Computed values

Ti3Fe3Ir3InGa2 [Imm2, orthorhombic] by hybrid DFT (HSE06) → mixing enthalpy with respect to F-43m TiFeIrGa and F-43m TiFeIrIn 10.67 meV/atom
Ti3Fe3Ir3In2Ga [Imm2, orthorhombic] by r2SCAN+rVV10 → mixing enthalpy with respect to F-43m TiFeIrGa and F-43m TiFeIrIn 7.892 meV/atom